DFT results

Ca4AsS2Cl (space group I4/mmm) | PET-OMAD-S (machine-learned potential) | lowest optical phonon at the zone centre (negative if imaginary): 97.02 cm⁻¹
tetragonal Hf2ZrSiS8 (space group P-42m) | PBEsol | lowest optical phonon at the zone centre (negative if imaginary): 47.88 cm⁻¹ | reflectance at 589 nm: 38.69 % | refractive index at 589 nm: 4.196 | extinction coefficient at 589 nm: 0.614 | refractive index at 193 nm: 1.712 | extinction coefficient at 193 nm: 2.222
C6H8N2O2 (space group P21/c), at 4.5 GPa | r2SCAN+D3(BJ) | lowest optical phonon at the zone centre (negative if imaginary): 74.41 cm⁻¹
Hf4SnS3Se7 (space group P3m1) | PET-MAD-S 1.6+D3(BJ) (machine-learned potential) | lowest optical phonon at the zone centre (negative if imaginary): 10.92 cm⁻¹
ScPtCu2 (space group P4/mmm) | HSE06 | lowest optical phonon at the zone centre (negative if imaginary): 106.4 cm⁻¹
orthorhombic ordered Sr0.75Ca0.25O (space group Cmmm) | MACE-MPA-0 (machine-learned potential) | lowest optical phonon at the zone centre (negative if imaginary): 103.7 cm⁻¹
hexagonal zinc polonide (space group P6_3mc) | LDA | lowest optical phonon at the zone centre (negative if imaginary): 15.79 cm⁻¹
Hg3Mn3Se2Te4 (space group P3m1) | SevenNet-0 (machine-learned potential) | lowest optical phonon at the zone centre (negative if imaginary): 12.26 cm⁻¹
C10H4N4S4 (space group P21/c) | r2SCAN+D3(BJ) | lowest optical phonon at the zone centre (negative if imaginary): 39.33 cm⁻¹
monoclinic Ni3InSn3 (space group Cm) | MACE-MPA-0 (machine-learned potential) | lowest optical phonon at the zone centre (negative if imaginary): 79.30 cm⁻¹
trigonal Ni3Au6Sn2Bi (space group P3m1) | SevenNet-l3i5 (machine-learned potential) | lowest optical phonon at the zone centre (negative if imaginary): 16.22 cm⁻¹
LaMnAl6 (space group P4/mmm) | HSE06 (remark: doubtful) | lowest optical phonon at the zone centre (negative if imaginary): 76.34 cm⁻¹
PtPd5As (space group P4/mmm) | PBEsol | lowest optical phonon at the zone centre (negative if imaginary): 91.36 cm⁻¹
SrAg2Te2 (space group I4/mmm) | HISS | lowest optical phonon at the zone centre (negative if imaginary): 55.57 cm⁻¹
monoclinic C2N4O4S3 (space group C2/c), P = 1.5 GPa | rVV10 | lowest optical phonon at the zone centre (negative if imaginary): 48.60 cm⁻¹
tetragonal LiAgSr2Te2F2 (space group P-4m2) | PET-MAD-S 1.6 (machine-learned potential) | lowest optical phonon at the zone centre (negative if imaginary): 54.89 cm⁻¹
cubic La6C2SnSb (space group Fm-3m) | PBEsol | lowest optical phonon at the zone centre (negative if imaginary): 37.94 cm⁻¹
hexagonal MgIn2N (space group P6_3/mmc) | SevenNet-0 (machine-learned potential) | lowest optical phonon at the zone centre (negative if imaginary): -162.9 cm⁻¹
trigonal PtIrNi (space group P3m1) | SevenNet-0 (machine-learned potential) | lowest optical phonon at the zone centre (negative if imaginary): 32.15 cm⁻¹
hexagonal LaSH (space group P-6m2) | PBEsol | lowest optical phonon at the zone centre (negative if imaginary): 207.1 cm⁻¹
CoNi3Cu3 (space group I4mm) | MACE-MPA-0 (machine-learned potential) | lowest optical phonon at the zone centre (negative if imaginary): 82.02 cm⁻¹
tetragonal SnAsO4 (space group I-4m2) | MACE-MPA-0 (machine-learned potential) | lowest optical phonon at the zone centre (negative if imaginary): -44.96 cm⁻¹
ZnSiBiSb (space group I212121) | r2SCAN | lowest optical phonon at the zone centre (negative if imaginary): 45.89 cm⁻¹
rhombohedral PbMg2As2O8 (space group R-3) | SevenNet-0 (machine-learned potential) | lowest optical phonon at the zone centre (negative if imaginary): -85.29 cm⁻¹
trigonal La2Au6Zn (space group P-3m1) | PET-MAD-S 1.6 (machine-learned potential) | lowest optical phonon at the zone centre (negative if imaginary): 43.61 cm⁻¹
tetragonal Pb5MgSe3S3 (space group P4/mmm) | PET-MAD-S 1.6 (machine-learned potential) | lowest optical phonon at the zone centre (negative if imaginary): -56.55 cm⁻¹
monoclinic ordered Ga0.5Al3.5NAs3 (space group Pm) | PET-OMAD-S (machine-learned potential) | lowest optical phonon at the zone centre (negative if imaginary): 27.60 cm⁻¹
hexagonal V4Al23 (space group P6_3/mmc) | r2SCAN | lowest optical phonon at the zone centre (negative if imaginary): 74.21 cm⁻¹
Cu2AgIn4 (space group R-3m) | MACE-MPA-0 (machine-learned potential) | lowest optical phonon at the zone centre (negative if imaginary): 51.17 cm⁻¹
hexagonal Ba2PtIrSb2 (space group P-6m2) | HSE06 | lowest optical phonon at the zone centre (negative if imaginary): 32.83 cm⁻¹
β-beryllium monoxide, (001) in-plane biaxial strain of -0.5% | PET-OMAD-S+D3(BJ) (machine-learned potential) | lowest optical phonon at the zone centre (negative if imaginary): 146.7 cm⁻¹
cubic Na2LaRuO6 (space group Fm-3m) | BEEF-vdW | lowest optical phonon at the zone centre (negative if imaginary): -145.4 cm⁻¹